HSE06 + spin-orbit coupling run on Ca₂O₈Zr₃ [C2/m], holes in the valence band finished: Seebeck coefficient α for a doping density of 1e+18/cm³ at 900 K = 836 μV/K, Seebeck coefficient α for a doping density of 1e+19/cm³ at 900 K = 637 μV/K, Seebeck coefficient α for a doping density of 1e+20/cm³ at 900 K = 439 μV/K, Seebeck coefficient α for a doping density of 1e+21/cm³ at 900 K = 240 μV/K
r²SCAN + spin-orbit coupling run on AuBaGa [P2₁3], negative charge carriers (e⁻) (remark: The undoped crystal's own electrons and holes change the coefficient by 10 μV/K or more up to 10²¹ per cm³ at 300 K, up to 10²¹ at 600 K and up to 10²¹ at 900 K, and the second set's often at heavier doping and lower temperature too. Those values, of which some even have their sign reversed, hang on the overlap, and on giving electrons and holes the same relaxation time. r2SCAN can close a real gap. HSE06 gives these bands no gap) finished: Seebeck coefficient α for a doping density of 1e+18/cm³ at 900 K = 32 μV/K, Seebeck coefficient α for a doping density of 1e+19/cm³ at 900 K = 32 μV/K, Seebeck coefficient α for a doping density of 1e+20/cm³ at 900 K = 31 μV/K, Seebeck coefficient α for a doping density of 1e+21/cm³ at 900 K = 12 μV/K
r²SCAN + spin-orbit coupling run on MgS₄ScY [Imma], negative charge carriers (e⁻) finished: Seebeck coefficient α for a doping density of 1e+18/cm³ at 900 K = -620 μV/K, Seebeck coefficient α for a doping density of 1e+19/cm³ at 900 K = -423 μV/K, Seebeck coefficient α for a doping density of 1e+20/cm³ at 900 K = -244 μV/K, Seebeck coefficient α for a doping density of 1e+21/cm³ at 900 K = -122 μV/K
r²SCAN + spin-orbit coupling run on CuIn₅S₄Se₄ [P4̄2m], negative charge carriers (e⁻) (remark: The undoped crystal's own electrons and holes change the coefficient by 10 μV/K or more up to 10¹⁸ per cm³ at 900 K, and the second set's often at heavier doping and lower temperature too. Those values hang on the gap, and on giving electrons and holes the same relaxation time. r2SCAN usually makes a gap too narrow. HSE06 gives these bands a gap of 1.34 eV) finished: Seebeck coefficient α for a doping density of 1e+18/cm³ at 900 K = -287 μV/K, Seebeck coefficient α for a doping density of 1e+19/cm³ at 900 K = -214 μV/K, Seebeck coefficient α for a doping density of 1e+20/cm³ at 900 K = -85 μV/K
r²SCAN + spin-orbit coupling run on CaMgTe₂ [R3̄m], holes in the valence band finished: Seebeck coefficient α for a doping density of 1e+18/cm³ at 900 K = 630 μV/K, Seebeck coefficient α for a doping density of 1e+19/cm³ at 900 K = 432 μV/K, Seebeck coefficient α for a doping density of 1e+20/cm³ at 900 K = 242 μV/K, Seebeck coefficient α for a doping density of 1e+21/cm³ at 900 K = 88 μV/K
HSE06 + spin-orbit coupling run on Al₂O₉Y₄ [P2₁/c], negative charge carriers (e⁻) finished: Seebeck coefficient α for a doping density of 1e+18/cm³ at 900 K = -542 μV/K, Seebeck coefficient α for a doping density of 1e+19/cm³ at 900 K = -345 μV/K, Seebeck coefficient α for a doping density of 1e+20/cm³ at 900 K = -162 μV/K
r²SCAN + spin-orbit coupling run on BiKO₂ [C2/c], negative charge carriers (e⁻) finished: Seebeck coefficient α for a doping density of 1e+18/cm³ at 900 K = -595 μV/K, Seebeck coefficient α for a doping density of 1e+19/cm³ at 900 K = -397 μV/K, Seebeck coefficient α for a doping density of 1e+20/cm³ at 900 K = -207 μV/K, Seebeck coefficient α for a doping density of 1e+21/cm³ at 900 K = -69 μV/K
HSE06 + spin-orbit coupling run on C₂Na₂Pt [P3̄m1], holes in the valence band finished: Seebeck coefficient α for a doping density of 1e+18/cm³ at 900 K = -74 μV/K, Seebeck coefficient α for a doping density of 1e+19/cm³ at 900 K = 386 μV/K, Seebeck coefficient α for a doping density of 1e+20/cm³ at 900 K = 355 μV/K, Seebeck coefficient α for a doping density of 1e+21/cm³ at 900 K = 163 μV/K